First-principles data

OH/NH-covered β-Si3N4(0001), with 6.0 OH nm⁻² and 6.0 NH nm⁻², reaction Ru(tmm)(CO)3 → Ru(tmm)(CO)2* + CO (Ru(tmm)(CO)3 = tricarbonyl(trimethylenemethane)ruthenium) at a full inhibitor layer of (dimethylamino)trimethylsilane (bound by SiMe3(NMe2) + H* → SiC3H9* + C2H7N; 2.0 per nm²), less one molecule per cell,, 1.50 nm² periodic slab model by ωB97M-V//r2SCAN+rVV10 (remark: not checked against measurements; an unconfirmed saddle; the slab has a lower form) → transition-state energy (relative to the separated reactants) 0.86 eV, activation barrier (from the adsorbed state) 1.62 eV, shift of the transition-state energy by the inhibitor (inhibited less uninhibited surface, each at its best site) -0.18 eV
a-SiO2 with an OH site density of 4.1 sites/nm², reaction O-H* + ZnEt2 → O-ZnEt* + C2H6 (ZnEt2 = diethylzinc) at a full inhibitor layer of (dimethylamino)trimethylsilane (bound by SiMe3(NMe2) + H* → SiC3H9* + C2H7N; 2.8 per nm²), 1.45 nm² periodic slab model by optB88-vdW//r2SCAN+rVV10 (remark: not checked against measurements; one patch of a glass that a learned potential made; the slab has a lower form) → transition-state energy (relative to the separated reactants) 0.48 eV, activation barrier (from the adsorbed state) 1.18 eV, reaction energy (from the separated reactants to the adsorbed products) -1.49 eV, reaction energy (from the separated reactants to the separated products) -1.13 eV
bare (110) face of tungsten, reaction Hf(NO3)4 → HfN4O12* (with its ring open) at a full inhibitor layer of acetic acid (bound by AcOH → C2H3O2* + ½ H2; 7.4 per nm²), 1.48 nm² periodic slab model by rev-vdW-DF2//r2SCAN+rVV10 (remark: not checked against measurements; a higher saddle may lie on the way; an unconfirmed saddle; its electronic state is in doubt; other bonds change too; the inhibitors move aside, over an unknown barrier) → transition-state energy (relative to the separated reactants) -0.30 eV
a-HfO2 with an OH site density of 6.7 sites/nm², reaction O-H* + MoCl5 → O-MoCl4* + HCl at a full inhibitor layer of ethanol (bound by EtOH + OH* → C2H5O* + H2O; 5.9 per nm²), less one molecule per cell,, 1.19 nm² periodic slab model by HSE06-D3(BJ)//r2SCAN+rVV10 (remark: not checked against measurements; from a constrained structure, not a true saddle; one patch of a glass that a learned potential made) → transition-state energy (relative to the separated reactants) -0.59 eV, shift of the transition-state energy by the inhibitor (inhibited less uninhibited surface, each at its best site) 1.77 eV
TiN(111), with a full layer of O in the places of the next N, and H on one O in three, reaction O-H* + Si(nPr)(OMe)3 → O-Si(nPr)(OMe)2* + MeOH (Si(nPr)(OMe)3 = trimethoxy(propyl)silane), 0.93 nm² cell by RPBE//r2SCAN+rVV10 (remark: r2SCAN+rVV10 missed its lab check on barriers) → transition-state energy (relative to the separated reactants) 1.74 eV
bare (0001) face of ruthenium, reaction Ru(tmm)(CO)3 → Ru(tmm)(CO)2* + CO* (Ru(tmm)(CO)3 = tricarbonyl(trimethylenemethane)ruthenium) at a full inhibitor layer of pentanenitrile (bound by BuCN → C5H8N* + ½ H2; 2.5 per nm²), less one molecule per cell,, 1.57 nm² periodic slab model by rev-vdW-DF2//r2SCAN+rVV10 (remark: not checked against measurements; a higher saddle may lie on the way; an unconfirmed saddle; the inhibitors move aside, over an unknown barrier) → transition-state energy (relative to the separated reactants) -2.60 eV, activation barrier (from the adsorbed state) 0.22 eV, shift of the transition-state energy by the inhibitor (inhibited less uninhibited surface, each at its best site) 0.74 eV
bare (110) face of molybdenum, reaction [C8H17S]* + MoCl5 → Cl* + [C8H17S]MoCl4* at a full inhibitor layer of 1-octanethiol (bound by OctSH → C8H17S* + ½ H2; 5.9 per nm²), 1.54 nm² periodic slab model by r2SCAN+rVV10 (remark: not checked against measurements; the top may be a constrained point on the way into the layer) → transition-state energy (relative to the separated reactants) 1.34 eV
bare (111) face of copper, reaction [C5H4N]* + HfCp(NMe2)3 → NMe2* + [C5H4N]Hf(C5H5)(NMe2)2* (HfCp(NMe2)3 = (cyclopentadienyl)tris(dimethylamido)hafnium) at a full inhibitor layer of pyridine (bound by pyridine → C5H4N* + ½ H2; 4.7 per nm²), less one molecule per cell,, 1.48 nm² periodic slab model by r2SCAN+rVV10 (remark: not checked against measurements; a surface atom is drawn up, over an unknown barrier; from a constrained structure, not a true saddle) → transition-state energy (relative to the separated reactants) 2.60 eV, activation barrier (from the adsorbed state) 3.53 eV
a-Al2O3 with an OH site density of 7.2 sites/nm², reaction O-[C2H5]* + MoCl5 → O-MoCl4* + [C2H5]Cl at a full inhibitor layer of iodoethane (bound by EtI + H* → C2H5* + HI; 4.5 per nm²), 1.11 nm² periodic slab model by HSE06-D3(BJ)//r2SCAN+rVV10 (remark: not checked against measurements; from a constrained structure, not a true saddle; one patch of a glass that a learned potential made; the slab has a lower form) → transition-state energy (relative to the separated reactants) 1.77 eV, activation barrier (from the adsorbed state) 3.06 eV